According to DD-RSH-CAM, Rh at the Ge position in α-GeTe (remark: spin-orbit coupling matters here, and is left out; less sure for a partly filled d or f shell; this method missed its lab check) has a transition level above valence band (-2/-3) of 0.23 eV and a transition level below conduction band (-2/-3) of 0.31 eV.
According to transition-state theory on ωB97M-V//r2SCAN+rVV10, bis(ethylcyclopentadienyl)ruthenium adsorbed on a full inhibitor layer of acetic acid (bound by AcOH + OH* → C2H3O2* + H2O; 4.5 per nm²), less one molecule per cell, on hydroxylated monoclinic ZrO2(-111), with 4.5 bridging OH per nm² (1.33 nm² cell) (remark: not checked against measurements; with estimated vibrations) has a Arrhenius activation energy of molecular desorption (250 °C) of 1.22 eV, a log10 of the rate constant of molecular desorption in s⁻¹ (150 °C) of 3.7, a log10 of the rate constant of molecular desorption in s⁻¹ (250 °C) of 6.5 and a log10 of the rate constant of molecular desorption in s⁻¹ (350 °C) of 8.4.
According to r2SCAN on HSE06 geometries, As at the N position next to a vacancy on the N sublattice in GaN (charge 0, spin 1/2, about Cs symmetry, nucleus: Ga with 2 N at 1.96 to 1.97 Å, 1 As at 2.31 Å and 1 Ga at 2.61 Å, 3.15 Å from the atom with the most spin) has a quadrupole coupling eQVzz/h of ⁶⁹Ga of 13.7 MHz and a net spin on the atom (in its Voronoi cell) of 0.140 electrons.
At the r2SCAN level, an In atom (bonded to 5 O; to 6 O without the defect; 2.06 Å from the defect) at an O vacancy (charge +2; the missing O was bonded to 1 In and 2 Ga; nearest metals In at 2.1 Å, Ga at 2.2 Å, Ga at 2.3 Å, Ga at 2.7 Å and Ga at 3.2 Å) in a-In-Ga-O (cation ratio In:Ga = 1:1) (remark: not checked against measurements; a learned potential made the glass; includes a lasting rearrangement of the glass; without the cell's charged background, about 0.2 eV higher per unit of positive charge; with the core hole its sign may differ) shows an initial-state In 1s binding-energy shift (relative to its element's mean in the defect-free film) of 0.73 eV and an initial-state In 1s binding-energy shift (relative to the same atom without the defect) of 0.23 eV.
According to harmonic transition-state theory on optB88-vdW//rev-vdW-DF2, splitting of chemisorbed AlCl₂I into adsorbed AlCl₂ and an iodine adatom on Al-terminated Al₃Ta(110) (remark: the same calculation in rev-vdW-DF2 missed its lab check on barriers) has a log10 of the forward rate constant in s⁻¹ (200 °C) of 8.4, a log10 of the forward rate constant in s⁻¹ (300 °C) of 9.2, a log10 of the forward rate constant in s⁻¹ (400 °C) of 9.8, a log10 of the backward rate constant in s⁻¹ (300 °C, per site at unit coverages) of 11.5 and a log10 of the reaction probability per collision from the gas (300 °C) of 0.0.
At the r2SCAN+rVV10//rev-vdW-DF2 level, CH<sub>3</sub>NC(CH<sub>3</sub>)NCH<sub>2</sub>* on Al-terminated θ-CuAl<sub>2</sub>(001) (remark: the same calculation in rev-vdW-DF2 missed its lab check) shows an adsorption energy (negative if bound) of -3.81 eV and a formation energy (against CH4(g), NH3(g) and H2(g)) of 3.11 eV.
According to r2SCAN+rVV10, Si2Cl6 adsorbed on amorphous Si<sub>3</sub>N<sub>4</sub> with 4.3 NH<sub>2</sub> and 4.3 NH per 100 Å² of surface (1.16 nm² supercell) (remark: not checked against measurements; includes a surface proton's move; one patch of a glass that a learned potential made; the slab has a lower form) has a molecular adsorption energy (negative if bound) of -1.27 eV.
According to r2SCAN+rVV10, a free-standing (-101) slab of monoclinic (P21/c) HfO<sub>2</sub> with 8 cation layers (adsorbate density 5 H<sub>2</sub>O/35 Å² on each face) (remark: not checked against measurements; some molecules are loosely bound and turn easily; sensitive to the arrangement of H) has a mean cation Bader charge in cation layer 7 (counted from the face with the higher vacuum level) of 2.65 e and a mean cation Bader charge in cation layer 8 (counted from the face with the higher vacuum level) of 2.65 e.
According to r2SCAN+rVV10, Al,Ta-codoped polar orthorhombic ZrO<sub>2</sub> (Pca2₁) with 3.12% Al and 3.12% Ta on the cation sites (unstressed, one Zr<sub>30</sub>AlTaO<sub>64</sub> SQS, +P to −P along the lowest unconstrained path located, 32 f.u. switched) (remark: not checked against measurements) has a switching barrier of 21.9 meV per formula unit.
At the r2SCAN level, interstitial helium at a coherent (111) twin boundary in ZnSe (space group F-43m) (rotational twin, charge state 0) (remark: not checked against measurements) shows a segregation energy (on the lowest site in the fault, negative if bound) of -0.140 eV.
At the transition-state theory on HSE06-D3(BJ)//r2SCAN+rVV10 level, the reaction O-H* + GeCl4 → O-GeCl3* + HCl on amorphous Si<sub>2</sub>N<sub>2</sub>O with surface coverages of 1.7 nm⁻² for NH<sub>2</sub>, 3.4 nm⁻² for OH and 3.4 nm⁻² for NH (1.18 nm² surface unit cell, gas-phase pressure of 10 Pa) (remark: r2SCAN+rVV10 missed its lab check on sticking probabilities; includes a surface proton's move; its edge-sharing tetrahedra may be unusually reactive; one patch of a glass that a learned potential made; the slab has a lower form; with estimated vibrations) shows a log10 of the rate constant of the reaction from the adsorbed state in s⁻¹ (250 °C) of 5.2.
At the r2SCAN level, an O atom (bonded to 4 In; 2.50 Å from the defect) at interstitial H (charge -1; as H on metal; nearest metals In at 2.0 Å, In at 2.1 Å, In at 2.3 Å, Zn at 2.8 Å and Ga at 3.4 Å) in amorphous oxide with a metal composition of In:Ga:Zn = 5:1:3 (remark: not checked against measurements; a learned potential made the glass; usually not the lowest form at this charge; without the cell's charged background, about 0.2 eV higher per unit of positive charge; with the core hole its sign may differ) shows an initial-state O 1s binding-energy shift (relative to its element's mean in the defect-free film) of 0.04 eV and an initial-state O 1s binding-energy shift (relative to the same atom without the defect) of 0.14 eV.